Calculations on Lu3NiGa2Al3 [P-62m] with SCAN yield a density of states within about 0.2 eV of the Fermi level of 0.253 states/eV per atom.

With DFT (r2SCAN), we obtain for Cr$_5$Ir [No. 123] (biaxially strained by +3% in the (001) plane) (remark: doubtful) a density of states within about 0.2 eV of the Fermi level of 0.602 states/eV per atom, a spin polarisation near the Fermi level of 63.21 % and a largest spin moment on one atom of 2.120 μB.

Calculations on Ge7C [Pmm2] (+2% biaxial strain in the (010) plane) with hybrid DFT (HSE06) yield a density of states within about 0.2 eV of the Fermi level of 0.021 states/eV per atom.

With WC, we obtain for ScHf2As [Cmcm] a density of states within about 0.2 eV of the Fermi level of 0.919 states/eV per atom.

Calculations on B2 AlIr [No. 221] (uniaxially strained by +2% along [110]) with DFT (PBEsol) yield a density of states within about 0.2 eV of the Fermi level of 0.363 states/eV per atom, a mean Fermi velocity of 3.823 10⁵ m/s, an energy relative to the unstrained cell of 5.365 meV/atom and a uniaxial stress, positive in tension of 6.270 GPa.

With hybrid DFT (HSE06), we obtain for Ag$_4$Au$_5$Pd [No. 65] a density of states within about 0.2 eV of the Fermi level of 0.216 states/eV per atom.

Calculations on AlCoIrTi [No. 216] with WC yield a density of states within about 0.2 eV of the Fermi level of 0.361 states/eV per atom, a mean Fermi velocity of 3.490 10⁵ m/s, a spin polarisation near the Fermi level of 84.26 % and a largest spin moment on one atom of 0.958 μB.

Calculations on Nb$_2$PtZr [No. 40] (at p = 1.5 GPa) with DFT (r2SCAN) yield a density of states within about 0.2 eV of the Fermi level of 0.603 states/eV per atom.

With DFT (LDA), we obtain for Zn2Al [Immm] a density of states within about 0.2 eV of the Fermi level of 0.315 states/eV per atom.

Calculations on ZrWS4 [P2/m] with r²SCAN+rVV10 yield a density of states within about 0.2 eV of the Fermi level of 0.543 states/eV per atom.

With DFT (LDA), we obtain for CoNi$_3$V$_2$ [No. 123] a density of states within about 0.2 eV of the Fermi level of 1.134 states/eV per atom, a spin polarisation near the Fermi level of -28.86 % and a largest spin moment on one atom of 1.561 μB.

With SCAN+rVV10, we obtain for AuCuFe2O4 [P-6m2] (on the lattice of AgCuFe2O4) (remark: doubtful: a control may not isolate what it is meant to, or may not be quite as described) a density of states within about 0.2 eV of the Fermi level of 0.327 states/eV per atom, a spin polarisation near the Fermi level of -53.66 % and a largest spin moment on one atom of 4.055 μB.